neutral aqueous hydrolysis of Si(OH)$_{3}$–NHBH$_{2}$ (a cluster mimicking SiBN) at the Si–N bond, associative pathway in pure water, 3 extra explicit H2O by ωB97M-V/SMD//B3LYP-D4 (remark: this method missed its lab check; ωB97M-V's Si-N barriers are far below those from measured etch rates) => gas-phase ΔE$_{el}$ part of the activation Gibbs energy at 25 °C 49.1 kJ/mol, continuum solvation correction ΔΔG_solv to the free-energy barrier at 25 °C 9.4 kJ/mol, zero-point energy contribution to the Gibbs free energy of activation at 25 °C 5.5 kJ/mol, thermal enthalpy contribution to the Gibbs free energy of activation at 25 °C -5.8 kJ/mol, −TΔ‡S (25 °C) 53.7 kJ/mol
oxidation of the Si–Ge bond in the SiGe cluster model SiH$_{2}$(OH)-Ge(SiH$_{3}$)$_{3}$ by H$_{2}$O$_{2}$ in aqueous solution, 1 M etchant, +3 explicit H2O, multi-step oxidation by ωB97M-V/SMD//B3LYP-D4 (remark: this method missed its lab check; ωB97M-V's barriers for Ge and SiGe are far above those from measured etch rates) => gas-phase ΔE$_{el}$ part of the activation Gibbs energy at 25 °C 1.8 kJ/mol, continuum solvation correction ΔΔG_solv to the free-energy barrier at 25 °C 34.4 kJ/mol, zero-point energy contribution to the Gibbs free energy of activation at 25 °C 2.2 kJ/mol, thermal enthalpy contribution to the Gibbs free energy of activation at 25 °C -1.0 kJ/mol, −TΔ‡S (25 °C) 56.1 kJ/mol
aqueous cleavage of the Zn-O bond of Zn(OH)(H2O)2-OGa(OH)2(H2O) (a cluster model of an oxide of In, Ga, Zn or Sn, such as IGZO or ITO) by oxalic acid, 3 additional explicit H₂O, etchant at 1 mol L⁻¹, path starting with binding of the new group at the metal center by ωB97M-V/SMD//B3LYP-D4 (remark: this method missed its lab check; the metal has fewer neighbors than in many solids, so may react far more easily than its film; the metal may hold too few waters; ωB97M-V's barriers on metals are below measured ones; forms with a further bridge, which can be much lower, were left out) => gas-phase ΔE$_{el}$ part of the activation Gibbs energy at 25 °C 19.9 kJ/mol, continuum solvation correction ΔΔG_solv to the free-energy barrier at 25 °C 3.4 kJ/mol, zero-point energy contribution to the Gibbs free energy of activation at 25 °C 1.4 kJ/mol, thermal enthalpy contribution to the Gibbs free energy of activation at 25 °C -3.5 kJ/mol, −TΔ‡S (25 °C) 6.7 kJ/mol
wet-etch reaction in which liquid water breaks the Si-Si bond of silicon modeled as a Si(SiH$_{3}$)$_{2}$F-SiH$_{3}$ cluster, associative pathway in pure water, 3 extra explicit H2O by ωB97M-V/SMD//B3LYP-D4 (remark: this method missed its lab check) => gas-phase ΔE$_{el}$ part of the activation Gibbs energy at 25 °C 120.5 kJ/mol, continuum solvation correction ΔΔG_solv to the free-energy barrier at 25 °C -58.9 kJ/mol, zero-point energy contribution to the Gibbs free energy of activation at 25 °C -2.2 kJ/mol, thermal enthalpy contribution to the Gibbs free energy of activation at 25 °C -0.3 kJ/mol, −TΔ‡S (25 °C) 42.9 kJ/mol
the aqueous cleavage of the Si-O bond of Si(OSiH3)2(CH3)-OSiH3 (a cluster model of a low-k organosilicate) by H2PO4⁻, 3 further explicit waters, etchant at 1 mol/L, associative path by ωB97M-V/SMD//B3LYP-D4 (remark: this method missed its lab check) => gas-phase ΔE$_{el}$ part of the activation Gibbs energy at 25 °C -128.7 kJ/mol, continuum solvation correction ΔΔG_solv to the free-energy barrier at 25 °C 138.9 kJ/mol, zero-point energy contribution to the Gibbs free energy of activation at 25 °C 3.1 kJ/mol, thermal enthalpy contribution to the Gibbs free energy of activation at 25 °C -3.7 kJ/mol, −TΔ‡S (25 °C) 66.6 kJ/mol
the aqueous cleavage of the Si-N bond of Si(OSiH3)(NH2)2-NHSiH3 (a cluster model of silicon oxynitride) by OH⁻, 3 further explicit waters, etchant at 1 mol/L, associative path by ωB97M-V/SMD//B3LYP-D4 (remark: this method missed its lab check; ωB97M-V's Si-N barriers are far below those from measured etch rates) => gas-phase ΔE$_{el}$ part of the activation Gibbs energy at 25 °C -71.4 kJ/mol, continuum solvation correction ΔΔG_solv to the free-energy barrier at 25 °C 58.8 kJ/mol, zero-point energy contribution to the Gibbs free energy of activation at 25 °C 10.2 kJ/mol, thermal enthalpy contribution to the Gibbs free energy of activation at 25 °C -2.7 kJ/mol, −TΔ‡S (25 °C) 60.4 kJ/mol
aqueous cleavage of the Si-O bond of SiF2-O in the ring SiF2O(SiH2O)4 (a cluster model of SiO2) by HF, explicit solvation by 3 further H2O, 1 mol dm⁻³ etchant, by an associative mechanism by ωB97M-V/SMD//B3LYP-D4 (remark: this method missed its lab check) => gas-phase ΔE$_{el}$ part of the activation Gibbs energy at 25 °C -26.7 kJ/mol, continuum solvation correction ΔΔG_solv to the free-energy barrier at 25 °C 3.3 kJ/mol, zero-point energy contribution to the Gibbs free energy of activation at 25 °C 9.9 kJ/mol, thermal enthalpy contribution to the Gibbs free energy of activation at 25 °C -0.3 kJ/mol, −TΔ‡S (25 °C) 55.9 kJ/mol
the aqueous cleavage of the Ge-O bond of GeCl2(OH)-OGeH3 (a cluster model of GeO2) by F⁻, 3 further explicit waters, etchant at 1 mol/L, associative path by ωB97M-V/SMD//B3LYP-D4 (remark: this method missed its lab check) => gas-phase ΔE$_{el}$ part of the activation Gibbs energy at 25 °C 116.2 kJ/mol, continuum solvation correction ΔΔG_solv to the free-energy barrier at 25 °C -71.8 kJ/mol, zero-point energy contribution to the Gibbs free energy of activation at 25 °C -10.6 kJ/mol, thermal enthalpy contribution to the Gibbs free energy of activation at 25 °C -5.6 kJ/mol, −TΔ‡S (25 °C) 11.7 kJ/mol
aqueous-phase Si–N bond breaking by HF in silicon nitride modeled by the Si(NHSiH$_{3}$)(NH$_{2}$)$_{2}$-NH$_{2}$ cluster, explicit solvation by 3 further H2O, 1 mol dm⁻³ etchant, by an associative mechanism by ωB97M-V/SMD//B3LYP-D4 (remark: this method missed its lab check; ωB97M-V's Si-N barriers are far below those from measured etch rates) => gas-phase ΔE$_{el}$ part of the activation Gibbs energy at 25 °C -6.3 kJ/mol, continuum solvation correction ΔΔG_solv to the free-energy barrier at 25 °C 40.9 kJ/mol, zero-point energy contribution to the Gibbs free energy of activation at 25 °C -12.8 kJ/mol, thermal enthalpy contribution to the Gibbs free energy of activation at 25 °C 5.1 kJ/mol, −TΔ‡S (25 °C) -12.7 kJ/mol
aqueous cleavage of the Si-H bond of Si(SiH3)(CH3)(OH)-H (a cluster model of silicon with carbon) by OH⁻, explicit solvation by 3 further H2O, 1 mol dm⁻³ etchant, by an associative mechanism by ωB97M-V/SMD//B3LYP-D4 (remark: this method missed its lab check) => gas-phase ΔE$_{el}$ part of the activation Gibbs energy at 25 °C 50.4 kJ/mol, continuum solvation correction ΔΔG_solv to the free-energy barrier at 25 °C 3.3 kJ/mol, zero-point energy contribution to the Gibbs free energy of activation at 25 °C -8.7 kJ/mol, thermal enthalpy contribution to the Gibbs free energy of activation at 25 °C -4.9 kJ/mol, −TΔ‡S (25 °C) 13.6 kJ/mol
aqueous SiH(GeH$_{3}$)(OH)-GeH$_{3}$ + F⁻ reaction (Si–Ge cleavage, SiGe cluster model), explicit solvation by 3 further H2O, 1 mol dm⁻³ etchant, by an associative mechanism by ωB97M-V/SMD//B3LYP-D4 (remark: this method missed its lab check; ωB97M-V's barriers for Ge and SiGe are far above those from measured etch rates) => gas-phase ΔE$_{el}$ part of the activation Gibbs energy at 25 °C -103.4 kJ/mol, continuum solvation correction ΔΔG_solv to the free-energy barrier at 25 °C 87.9 kJ/mol, zero-point energy contribution to the Gibbs free energy of activation at 25 °C -3.9 kJ/mol, thermal enthalpy contribution to the Gibbs free energy of activation at 25 °C -1.9 kJ/mol, −TΔ‡S (25 °C) 58.6 kJ/mol
Ge–Si bond cleavage in GeH(SiH$_{3}$)F-SiH$_{3}$ (a cluster model of SiGe) by OH⁻ in aqueous solution, explicit solvation by 3 further H2O, 1 mol dm⁻³ etchant, by an associative mechanism by ωB97M-V/SMD//B3LYP-D4 (remark: this method missed its lab check; rough, as its top isn't a saddle; a lower path may exist; ωB97M-V's barriers for Ge and SiGe are far above those from measured etch rates) => gas-phase ΔE$_{el}$ part of the activation Gibbs energy at 25 °C 217.6 kJ/mol, continuum solvation correction ΔΔG_solv to the free-energy barrier at 25 °C -58.2 kJ/mol, zero-point energy contribution to the Gibbs free energy of activation at 25 °C -6.5 kJ/mol, thermal enthalpy contribution to the Gibbs free energy of activation at 25 °C -2.0 kJ/mol, −TΔ‡S (25 °C) 2.6 kJ/mol
Ge–O bond cleavage in Ge(OH)$_{3}$-OGe(OH)$_{3}$ (a cluster model of GeO$_{2}$) by HCl in aqueous solution, 3 more waters included explicitly, 1 mol dm⁻³ etchant with its components already associated, proceeds associatively by ωB97M-V/SMD//B3LYP-D4 (remark: this method missed its lab check) => gas-phase ΔE$_{el}$ part of the activation Gibbs energy at 25 °C -142.1 kJ/mol, continuum solvation correction ΔΔG_solv to the free-energy barrier at 25 °C 87.4 kJ/mol, zero-point energy contribution to the Gibbs free energy of activation at 25 °C 16.3 kJ/mol, thermal enthalpy contribution to the Gibbs free energy of activation at 25 °C -1.9 kJ/mol, −TΔ‡S (25 °C) 60.9 kJ/mol
the aqueous cleavage of the Si-O bond of Si(CH3)3-OSi(OH)3 (a cluster model of a silylated oxide or low-k film) by water (helped by H2PO4⁻), 3 further explicit waters, etchant at 1 mol/L, direct path with no adduct by ωB97M-V/SMD//B3LYP-D4 (remark: this method missed its lab check) => gas-phase ΔE$_{el}$ part of the activation Gibbs energy at 25 °C 76.7 kJ/mol, continuum solvation correction ΔΔG_solv to the free-energy barrier at 25 °C -30.8 kJ/mol, zero-point energy contribution to the Gibbs free energy of activation at 25 °C 4.7 kJ/mol, thermal enthalpy contribution to the Gibbs free energy of activation at 25 °C -1.2 kJ/mol, −TΔ‡S (25 °C) 58.1 kJ/mol
Si-O bond breaking by H$_{3}$PO$_{4}$ (aqueous, SiO_xN_y cluster model Si(NH$_{2}$)$_{3}$-OSiH$_{3}$), explicit solvation by 3 further H2O, 1 mol dm⁻³ etchant, by an associative mechanism by ωB97M-V/SMD//B3LYP-D4 (remark: this method missed its lab check; probably overstates the barrier, as another protonated group would leave first) => gas-phase ΔE$_{el}$ part of the activation Gibbs energy at 25 °C 90.8 kJ/mol, continuum solvation correction ΔΔG_solv to the free-energy barrier at 25 °C 39.6 kJ/mol, zero-point energy contribution to the Gibbs free energy of activation at 25 °C -16.2 kJ/mol, thermal enthalpy contribution to the Gibbs free energy of activation at 25 °C -1.7 kJ/mol, −TΔ‡S (25 °C) 3.2 kJ/mol
the aqueous cleavage of the Si-F bond of Si(OH)F2-F by water, 3 further explicit waters, in pure water, associative path by ωB97M-V/SMD//B3LYP-D4 (remark: this method missed its lab check) => gas-phase ΔE$_{el}$ part of the activation Gibbs energy at 25 °C 38.1 kJ/mol, continuum solvation correction ΔΔG_solv to the free-energy barrier at 25 °C -50.5 kJ/mol, zero-point energy contribution to the Gibbs free energy of activation at 25 °C 1.4 kJ/mol, thermal enthalpy contribution to the Gibbs free energy of activation at 25 °C -1.4 kJ/mol, −TΔ‡S (25 °C) 44.7 kJ/mol